* Si(OEt)4 adsorbed on hydroxylated wurtzite ZnO(0001), with 5.6 bridging OH per nm², molecularly adsorbed at 0.92 per nm²: r2SCAN+rVV10 (remark: not checked against measurements; the slab has an unscreened polarization field; a bond of the surface opens) adsorption energy E_ads (negative = exothermic) -2.20 eV
* CH3CH(CH3)OH on N(CH3)2-precovered Mo(110) (4.5 N(CH3)2/nm²), 1.12 nm² of surface per periodic cell: RPBE//rev-vdW-DF2 (remark: the same calculation in rev-vdW-DF2 missed its lab check on clean surfaces) E_ads (negative if bound) 0.17 eV
* Ru(EtCp)2 adsorbed on fluorinated anatase TiO2(101), with 5.2 terminal F and 5.2 bridging F per nm², molecularly adsorbed at 0.86 per nm²: rev-vdW-DF2//r2SCAN+rVV10 (remark: not checked against measurements; the gap nearly closes, so it's sensitive to the cell and method) adsorption energy E_ads (negative = exothermic) -1.11 eV
* Al(N(CH3)2)3 adsorbed on Al-terminated RuAl(100) precovered with 22.3 Ru per nm², 1.61 nm² cell: r2SCAN+rVV10//rev-vdW-DF2 (remark: the same calculation in rev-vdW-DF2 missed its lab check on clean surfaces; the program warned about an electronic state; the search may have missed a lower arrangement of the layer) E_ads (negative if bound) -4.84 eV, weakening of adsorption relative to the clean surface (positive if weaker) -1.73 eV
* SiHCl3 adsorbed on Si-terminated CoSi2(111) precovered with 2.7 Me-amd per nm², 1.49 nm² cell, Me-amd: N,N'-dimethylacetamidinate: optB88-vdW//rev-vdW-DF2 (remark: the same calculation in rev-vdW-DF2 missed its lab check on clean surfaces; the layer has a lower arrangement that the search missed) E_ads (negative if bound) -0.59 eV
* CH3 adsorbed on Ru(0001) precovered with 5.9 C2H5 per nm², 1.02 nm² cell: r2SCAN+rVV10//rev-vdW-DF2 (remark: the same calculation in rev-vdW-DF2 missed its lab check on clean surfaces) E_ads (negative if bound) -1.56 eV, weakening of adsorption relative to the clean surface (positive if weaker) 0.90 eV
* CH3CH2I on MeCp-covered Rh(111) (MeCp coverage 1.9 nm⁻²), 1.57 nm² of surface per periodic cell: RPBE//rev-vdW-DF2 (remark: the same calculation in rev-vdW-DF2 missed its lab check on clean surfaces) E_ads (negative if bound) 0.14 eV
* Al(CH3)2Cl(ads) on (Al,Ir)-terminated IrAl(110) with CH2CHCH2(ads) already present at 2.9 nm⁻², 1.02 nm² of surface per periodic cell: rev-vdW-DF2 (remark: this method missed its lab check on clean surfaces) E_ads (negative if bound) -1.76 eV, weakening of adsorption relative to the clean surface (positive if weaker) 0.17 eV